Computed values

With mBEEF, we obtain for In8P2SnAs5 (P2) (close pair) (remark: doubtful: it includes the strain energy of another functional's geometry) an interaction energy of the pair (negative for attraction) of -0.419 eV.

With SOGGA, we obtain for the neutral point defect Co(Mo) in MoCo3 intermetallic (#139) (Mo-rich case, periodic cell with 32 atoms) (remark: doubtful: it includes the strain energy of another functional's geometry) a formation energy of 0.97 eV.

Calculations on the (100) facet of ZrInAl2 intermetallic (#119) (thickness t = 8.0 Å) with HSE06 (remark: doubtful) yield a density of states within about 0.2 eV of the Fermi level of 0.377 states/eV per atom.

With r2SCAN, we obtain for the point defect Zn(Ga) (next to 8 Ga, 2 La and 2 Sc) in LaScGa6 intermetallic (#123) (1 out of 24) a density of states within about 0.4 eV of the Fermi level of 0.432 states/eV per atom.

With PBEsol+DMFT, we obtain for Ni substituting for Sn in stannite Cu2CdSnSe4 (I-42m) (1 in 4) a largest lasting moment of a d shell in the paramagnet of 0.357 μB and a largest instantaneous moment of a d shell of 1.015 μB.

With r2SCAN, we obtain for the (100) facet of Pt5Zn2Al intermetallic (#55) (thickness t = 8.1 Å) a mean distance to the nearest neighbour of 2.552 Å, a distance between the film's outermost nuclei of 7.037 Å and a shortest distance between two atoms of 2.456 Å.

With r2SCAN, we obtain for MoPd6Zn intermetallic (#123) a lattice constant a of 3.891 Å, a lattice constant c of 7.789 Å, a density of 11.26 g/cm³, a mean distance to the nearest neighbour of 2.732 Å and a mean distance from Pd to its 12 nearest neighbours of 2.752 Å.

With HSE06, we obtain for the (010) surface of InGaSe3 (Cc) (11.9 Å film) a surface energy of 0.29 J/m².

Calculations on LaMnSbO6 (#149) with HISS yield a largest spin moment on one atom of 2.797 μB.

Calculations on the point defect Li(Fe) (8-fold site) in xifengite (Fe5Si3) (3.33% Li-doped) with PBEsol yield a density of states within about 0.4 eV of the Fermi level of 0.896 states/eV per atom, a spin polarisation near the Fermi level of -28.43 %, a net spin moment of the cell of 39.77 μB and a largest spin moment on one atom of 1.719 μB.

Calculations on the (100) facet of Ti2Pt3Zn intermetallic (#12) (thickness t = 4.1 Å) with SOGGA yield a density of states within about 0.2 eV of the Fermi level of 0.817 states/eV per atom, a spin polarisation near the Fermi level of 1.82 % and a largest spin moment on one atom of 0.045 μB.

With WC, we obtain for the neutral point defect V(Al) in Hf5AlSn2 intermetallic (#15) (supercell size: 32 atoms) a density of states within about 0.4 eV of the Fermi level of 0.971 states/eV per atom.